BaCu2O2 (space group I41/amd), on the lattice of SrCu2O2
functional: r2SCAN
calculated minimum vertical band gap: 1.601 eV

Hf3ZrO8 (space group P-4m2), -1% biaxial strain in the (001) plane
functional: GLLB-SC
calculated minimum vertical band gap: 7.646 eV

Ga2Se2S (space group R3m, no. 160)
functional: TASK
remark: doubtful: the cells may differ in a second way, such as a distortion that only some of them made, so their differences needn't come from the stated change
calculated minimum vertical band gap: 2.288 eV

Al2S3 (space group C2/c, no. 15), fixed Al2Se3 cell
functional: HSE06
remark: doubtful: a control may not isolate what it is meant to, or may not be quite as described
calculated minimum vertical band gap: 2.548 eV
measured: unstrained Al2S3 (α, P61): band gap = 4.1 eV (300 K)

C6H16O14 (space group P-1), at 1 GPa
functional: r²SCAN+D3(BJ)
calculated minimum vertical band gap: 5.988 eV

Ag3TaSSe3 (space group R3m, no. 160)
functional: HSE06
calculated minimum vertical band gap: 3.098 eV
m_h* (harmonic average over directions): 0.694 m0

C4H5NO4S (space group P-1, no. 2)
functional: GW (G0W0 from r²SCAN)
calculated minimum vertical band gap: 6.691 eV

Ca2ZnO3 (space group P-3m1, no. 164), fixed Ca2CdO3 cell
functional: LC-ωPBE
calculated minimum vertical band gap: 9.549 eV